Compound & Symmetry & System & Theory & Remark & Result \\
\hline
Ce2Br5 & P21/m & - & PBEsol & doubtful: differences from other cells or methods may come from unequal k-meshes, smearings or other settings & spin polarization ratio near the Fermi energy 92.37 % \\
RhCo3Ni2Al6 & Fmmm & Pd substituting for Ni, 1 in 4 & HISS & doubtful & spin polarization ratio near the Fermi energy 11.33 %; total spin moment ms of the cell 8.181 Bohr magnetons \\
Ni8N & Fm-3m & (111) surface, 4.1 Å film & PBEsol & doubtful & spin polarization ratio near the Fermi energy -50.63 %; largest local magnetic moment (spin contribution) 0.690 Bohr magnetons \\
rhombohedral VTlF2 & R-3m, no. 166 & (11-20) slab, t_film = 8.2 Å & r²SCAN+D3(BJ)-ATM & - & spin polarization ratio near the Fermi energy 21.23 %; largest local magnetic moment (spin contribution) 2.422 Bohr magnetons \\